Q: What does HISS give for O on the S site in a sheet of ordered MoS0.5SeTe0.5 (1-in-6 replacement) (remark: doubtful)?
A: The E_vac − E_CBM is 4.10 eV.

Task: estimate the r2SCAN+D3(BJ) result for a freestanding sheet of trigonal La2SnI2 (P-3m1, no. 164) (2-layer stack).
Answer: cleaving energy 0.20 J/m²

Q: What does hybrid DFT (HSE06) give for the (11-20) surface of HgZn4S2Te3 (R3m) (8.3 Å film)?
A: The calculated lowest direct bandgap is 2.186 eV.

Task: estimate the DFT (r2SCAN) result for orthorhombic Ti5Ni6Al (001) (Immm, no. 71) (d_slab = 12.0 Å).
Answer: average distance from each atom to its closest neighbor 2.481 Å, film thickness (nucleus to nucleus) 10.24 Å and shortest nearest-neighbor distance 2.406 Å

Q: What does HSE12s give for Si on the Al site in hexagonal Sc4AlN3 (P63/mmc, no. 194) (dopant: Si, 16.7%)?
A: The electronic DOS in a window of about ±0.4 eV centered on the Fermi energy is 0.188 states/eV per atom.

Task: estimate the hybrid DFT (HSE06) result for rhombohedral PtCu6 (R-3, no. 148) (remark: doubtful: it includes the strain energy of another functional's geometry).
Answer: formation energy -0.10 eV atom⁻¹

Task: estimate the PET-MAD-S 1.6 (machine-learned potential) result for Pt7Au2 (P-31m).
Answer: GH 35.45 GPa, VRH Young's modulus 100.4 GPa, stiffness matrix element C11 264.5 GPa, stiffness matrix element C12 180.0 GPa, stiffness matrix element C13 166.1 GPa and stiffness matrix element C33 244.2 GPa

Task: estimate the hybrid DFT (HSE06) result for tetragonal InSn3 (I4/mmm, no. 139) (remark: doubtful).
Answer: electronic DOS in a window of about ±0.4 eV centered on the Fermi energy 0.444 states/eV per atom

Task: estimate the MS2 result for orthorhombic GaAl2As3 (100) (Pmn21, no. 31) (d_slab = 12.1 Å) (remark: doubtful: it includes the strain energy of another functional's geometry).
Answer: E_surf 0.83 J/m²

Task: estimate the DFT (r2SCAN) result for a neutral Au monovacancy (next to 1 Au and 2 Ga) in orthorhombic Sr2Au3Ga (Pmm2, no. 25) (pure-element reservoirs, 24-atom supercell).
Answer: defect formation enthalpy ΔHf 1.47 eV

Task: estimate the hybrid DFT (HSE06) result for orthorhombic Sr2CdSb2 (110) (Cmc21, no. 36) (d_slab = 9.1 Å).
Answer: E_vac − E_CBM 2.16 eV

Measurements on Y2Si2O7 (γ, P21/c) find a bulk modulus of 112 GPa (ceramic).
Task: estimate the DFT (PBEsol) result for beta-Y2Si2O7 (C2/m).
Answer: bulk modulus B0 145 GPa

Q: What does r2SCAN+D3(BJ) give for hexagonal Ti2Cu3Al (10-10) (P63/mmc, no. 194) (d_slab = 12.8 Å) (remark: doubtful: it includes the strain energy of another functional's geometry)?
A: The E_surf is 2.41 J/m².

Q: What does DFT (PBEsol) give for rhombohedral Ca2BiSbO6 (R-3, no. 148)?
A: The average ε∞ is 4.993 and the orientationally averaged refractive index in the long-wavelength limit is 2.234.

Q: What does DFT (PBEsol) give for Ga substituting for In (next to 4 In and 8 Ti) in Ti5In3 (Cmmm) (1 in 12)?
A: The electronic DOS in a window of about ±0.4 eV centered on the Fermi energy is 1.206 states/eV per atom.

Q: What does rev-vdW-DF2 give for a freestanding sheet of orthorhombic Ni2BiS (Pmma, no. 51) (2-layer stack)?
A: The cleaving energy is 0.47 J/m².